crystal, space group, case, method, result, experimental value
HfSn4S4Se6, P3m1, -, r2SCAN0, calculated smallest direct gap 2.712 eV, -
RuSr2H6, Fm-3m, (001) in-plane biaxial strain of +1%, DFT-HSE06, calculated smallest direct gap 3.680 eV, -
MgTe (magnesium telluride), R-3m, -, HSE06+D3, calculated smallest direct gap 3.011 eV, "MgTe (zincblende, F-43m): band gap = 3.4 eV (direct, low temperature)"
Zn2Hg2Se3Te, P-4m2, -, DFT-HSE06, calculated smallest direct gap 0.554 eV, -
Cd3HgZn2Te6, P3m1, -, CAM-B3LYP, calculated smallest direct gap 3.345 eV, -
Au2MgO4, I41/a, -, DFT-PBEsol, calculated smallest direct gap 1.596 eV, -
Zn3BeO4, P-4m2, -, DD-RSH-CAM, calculated smallest direct gap 4.711 eV, -
InSnPSe, P3m1, lattice fixed to that of SnInAsSe, HSE06+D3(BJ), calculated smallest direct gap 0.432 eV, -
Mg3Zn2O5, R-3m, +0.8% biaxial strain in the (0001) plane, GAM, calculated smallest direct gap 2.773 eV, -
Ga4C3, R-3m, (0001) in-plane biaxial strain of -1.6%, HISS, "calculated smallest direct gap 2.993 eV; energy relative to the unstrained cell 9.296 meV/atom; mean in-plane stress, positive in tension -7.956 GPa", -
Zn2GeO4 (zinc orthogermanate), Cmmm, lattice fixed to that of Zn2SnO4, OFR2, calculated smallest direct gap 0.613 eV, unstrained Zn2GeO4 (R-3): band gap = 4.68 eV
SrH2CaO2BrCl, Cm, -, evGW0@r2SCAN, calculated smallest direct gap 7.612 eV, -
HgZn3Ba4As4, P1, -, DFT-HSE06, calculated smallest direct gap 1.123 eV, -
In2BAlSb2P2, P1, -, r2SCAN+rVV10, calculated smallest direct gap 0.595 eV, -
Al2InP3, Imm2, at a pressure of 3 GPa, DFT-r2SCAN, calculated smallest direct gap 1.902 eV, -
In2Ca2SrAs4, C2/m, -, HISS, calculated smallest direct gap 1.444 eV, -